trigonal Ti10Si7 (P-31m, #162), neutral titanium vacancy defect (site 2 of 3), calculated in a cell of 34 atoms / r²SCAN+D3(BJ)-ATM / average DOS within approximately ±0.4 eV of the Fermi level 0.690 states/eV per atom
monoclinic Ti6CN2O3 (C2/m, #12) / HSE12 / average DOS within approximately ±0.4 eV of the Fermi level 0.291 states/eV per atom
cubic ThOs2 (Fd-3m, #227), substitutional iron impurity at the osmium site, substitution level 1/16 / r²SCAN+rVV10 / average DOS within approximately ±0.4 eV of the Fermi level 0.912 states/eV per atom / spin polarization near E_F -3.09 % / cell spin magnetic moment 2.072 μ_B / highest spin magnetic moment among all atomic sites 2.800 μ_B
SrNi2Si2N (I4/mmm), La substituting for Sr, 1 in 5 / SOGGA11 / average DOS within approximately ±0.4 eV of the Fermi level 0.377 states/eV per atom
monoclinic MnReFe4Al6 (C2/m, #12) / MS0 / average DOS within approximately ±0.4 eV of the Fermi level 0.541 states/eV per atom / spin polarization near E_F -15.65 % / highest spin magnetic moment among all atomic sites 2.727 μ_B
Zr2Mo2C3 (R3m) / r2SCAN / average DOS within approximately ±0.4 eV of the Fermi level 0.520 states/eV per atom
tetragonal YRe4Si2 (P42/mnm, #136), substitutional germanium impurity at the silicon site, substitution level 1/8 / BEEF-vdW / average DOS within approximately ±0.4 eV of the Fermi level 0.487 states/eV per atom
Ag6Cu5Al (Amm2), neutral Cu vacancy (next to 4 Ag and 8 Cu), 36-atom cell / HSE06 / average DOS within approximately ±0.4 eV of the Fermi level 0.252 states/eV per atom